At the r2SCAN+rVV10 level, Cs₂AgI₃ (cesium silver iodide) (Pnma, No. 62) shows an average volume of cesium atoms by Bader partitioning of 39.7 Å³, an average volume of silver atoms by Bader partitioning of 25.2 Å³ and an average volume of iodine atoms by Bader partitioning of 53.4 Å³.
At the r²SCAN level, HfPd₂ intermetallic (I4/mmm, No. 139) (remark: metallic, and in good metals electrons carry most of the heat) shows a ratio of bulk to shear moduli (K/G) of 3.96, a longitudinal sound velocity vL of 4.22 km/s, a vt of 1.83 km/s, a vm of 2.07 km/s, a Debye temperature of 241 K and a minimal lattice thermal conductivity (k_min) of 0.67 W/mK.
According to r²SCAN, Sr₃Pd₇Pt₂ intermetallic (R3̄m, No. 166) has a heat of formation of -0.55 eV per atom.
At the r2SCAN+rVV10 level, KBaAuS₂ (potassium barium gold sulfide) (P2/c, No. 13) shows a NN Au–S separation of 2.33 angstrom, a NN K–S separation of 3.11 angstrom and a NN Ba–S separation of 3.14 angstrom.
At the r²SCAN level, Ti₃O (titanium oxide) (P3̄1c, No. 163) shows a shear modulus G of 53.9 GPa, an E of 146 GPa, a ν of 0.35, a density ρ of 4.91 g cm⁻³, a bulk modulus of 166 GPa and a universal anisotropy index A^U of 6.5.
At the r2SCAN+rVV10 level, Cs₃Pb₂Br₉ (cesium lead bromide) (P3̄m1, No. 164) shows an electronic density of states at the Fermi level N(EF) of 0.086 per eV per atom.
At the r²SCAN level, Pt₅P₂ (platinum phosphide) (C2/c, No. 15) shows an interband ε2 at 0.5 eV of 62, an interband ε2 at 0.75 eV of 35, an interband ε2 at 1 eV of 37, an interband ε2 at 1.25 eV of 32, an interband ε2 at 1.5 eV of 29 and an interband ε2 at 2 eV of 22.
According to r2SCAN+U+rVV10, NiMnI₄ (nickel manganese iodide) (R3̄m, No. 166) has a θCW of 1.2 K.